First-principles data

Compound & Space group & System & Method & Remark & Result \\
\hline
Ga2AlN3 & Pm, monoclinic & point defect Mg_Al (site 2 of 2), 1 in 8 & DFT (LDA) & doubtful & total magnetic moment per cell 0.290 μB; largest on-site spin moment 0.063 μB \\
PdSnS4 & C2/m, monoclinic & point defect Br_S (next to 1 Pd and 2 Sn), 1 in 36 & r2SCAN+rVV10 & - & total magnetic moment per cell 1 μB; largest on-site spin moment 0.383 μB \\
Li2MgSi & F-43m, cubic & neutral point defect Vac_Mg, 64-atom cell & r2SCAN0 & doubtful & total magnetic moment per cell 4 μB \\
Rb2AgCrCl6 & Fm-3m, cubic & neutral point defect Ag_Cr, 40-atom cell & DFT-r2SCAN & doubtful & total magnetic moment per cell 9.001 μB \\
Sr2AlNbO6 & Fm-3m, cubic & point defect Cr_Nb, 1 in 4 & TASK & - & total magnetic moment per cell 1.001 μB; largest on-site spin moment 1.438 μB \\
YAgTe2O8 & I-4, tetragonal & vanadium at the Te position (site 1 of 2), 1 in 8 & DD-r2SCANH & - & total magnetic moment per cell 1 μB \\
L12 FePd3 & - & vanadium at the Fe position, 1 in 8 & r2SCAN+rVV10 & doubtful & total magnetic moment per cell 33.35 μB \\
Ag2CdSiSe4 & I-42m, tetragonal & point defect Cu_Cd, 1 in 4 & DFT-HSE06 & doubtful & total magnetic moment per cell 0.499 μB; largest on-site spin moment 0.081 μB \\
Mn2VPO7 & Cm, monoclinic & point defect Zn_Mn, 1 in 8 & DFT-r2SCAN & - & total magnetic moment per cell 35 μB; largest on-site spin moment 4.196 μB \\
Zn3Ta2O8 & C2/c & Au substituting for Zn (site 2 of 2), 1 in 6 & r2SCAN+D3(BJ)-ATM & - & total magnetic moment per cell 1 μB; largest on-site spin moment 0.459 μB \\
FrAuCl3 & I4/mmm, tetragonal & point defect Ni_Au (4-fold site), 1 in 8 & DFT-r2SCAN & - & total magnetic moment per cell 1 μB; largest on-site spin moment 1.079 μB \\
Na2Cu3Ge4O12 & P-1, triclinic & point defect Sb_Ge (5-fold site), 1 in 8 & r2SCAN+D3(BJ) & not the ground state & total magnetic moment per cell 5 μB; largest on-site spin moment 0.670 μB \\
SrB2MnO6 & R-3, rhombohedral & neutral point defect B_Mn, 40-atom cell & DFT-r2SCAN & - & total magnetic moment per cell 8 μB; largest on-site spin moment 2.609 μB \\
AgZn2AlS4 & I-42m, tetragonal & point defect Au_Zn, 1 in 8 & DFT-r2SCAN & - & total magnetic moment per cell 1 μB; largest on-site spin moment 0.229 μB \\
SnGe5Si8 & Cm, monoclinic & neutral point defect Vac_Ge (next to 3 Ge and 1 Si), 42-atom cell & HSEsol & doubtful: a hybrid seldom loses a moment, so this one has probably kept a false state from its start & total magnetic moment per cell 0.000 μB; largest on-site spin moment 0.000 μB \\
Hg3Zn5FeSe9 & P3, trigonal & far pair & r2SCAN+rVV10 & doubtful: the moment doesn't fit the electron count, so bands are partly filled on this k-mesh & total magnetic moment per cell 8.126 μB; largest on-site spin moment 3.490 μB \\